Computed values

crystal, symmetry, functional, HSE06 birefringence, n (HSE06)
Be2Si2As3P, C2, "HSE06, on the structure from r2SCAN+rVV10, of the electrons alone, at long wavelengths", 0.029, 3.018